Simulation summary

Task: estimate the r²SCAN+rVV10 result for the reaction Mg(py)* + 2 Cl* → Mg vacancy + MgCl2(py)(g) (py = pyridine) at a top Mg atom (originally bonded to 5 Cl) on MgCl2(10-14) surface (1.56 nm² cell) (remark: not checked against measurements).
Answer: energy to desorb the etch product 3.12 eV

Task: estimate the ωB97M-V//r²SCAN+rVV10 result for the reaction HfBr4* → Hf vacancy + HfBr4(g) at a top Hf atom (originally bonded to already come out onto the surface, 6.3 Å from its site, and has 6 F) on fluorinated monoclinic HfO2(-111), with 18.3 F per nm² (in a rebuilt form of the surface, 1.31 nm² cell) (remark: not checked against measurements; a state may be metastable; the surface has many rebuilt forms, and lower ones may exist; the surface is metastable, as it has a lower form).
Answer: energy to desorb the etch product 2.73 eV

Task: estimate the HSE06-D3(BJ)//r²SCAN+rVV10 result for the reaction Al(CO)* + 3 F* → Al vacancy + AlF3(CO)(g) at a top Al atom (originally bonded to 4 F and 2 O) on amorphous AlOF (in a rebuilt form of the surface, 1.39 nm² cell) (remark: not checked against measurements; a state may be metastable; one site of one small amorphous model).
Answer: energy to desorb the etch product 4.55 eV

Q: What does RPBE//r²SCAN+rVV10 give for the reaction Al(CH3)2* + F* → Al vacancy + AlF(CH3)2(g) at a top Al atom (originally bonded to 5 F) on alpha-AlF3(11-20) (1.39 nm² cell) (remark: not checked against measurements; a state may be metastable)?
A: The energy to desorb the etch product is 0.75 eV.

Task: estimate the rev-vdW-DF2//r²SCAN+rVV10 result for the reaction Hf(hfac)3* + F* → Hf vacancy + HfF(hfac)3(g) at a top Hf atom (originally bonded to 5 F and 1 O) on a-HfO2 surface, F surface density 6.7 nm⁻² (1.19 nm² cell) (remark: not checked against measurements; a state may be metastable; crowded by its periodic images; one patch of a glass that a learned potential made; the surface is metastable, as it has a lower form).
Answer: energy to desorb the etch product 3.30 eV

Task: estimate the ωB97M-V//r²SCAN+rVV10 result for the reaction ZrI2* + 2 F* → Zr vacancy + ZrF2I2(g) at a top Zr atom (originally bonded to 6 F) on β-ZrF4(100) (1.54 nm² cell) (remark: not checked against measurements).
Answer: energy to desorb the etch product 3.40 eV

Q: What does HSE06-D3(BJ)//r²SCAN+rVV10 give for the reaction Mn(hfac)* + Cl* → Mn vacancy + MnCl(hfac)(g) at a top Mn atom (originally bonded to 5 Cl) on MnCl2(10-14) (1.58 nm² cell) (remark: not checked against measurements)?
A: The energy to desorb the etch product is 2.42 eV.

Task: estimate the RPBE//r²SCAN+rVV10 result for the reaction ZnCl2(NH3)* + 2 H* (on O) → Zn vacancy holding 2 H + ZnCl2(NH3)(g) at a top Zn atom (originally bonded to 3 O) on clean w-ZnO(10-10) (1.34 nm² cell) (remark: not checked against measurements; a state may be metastable).
Answer: energy to desorb the etch product 1.79 eV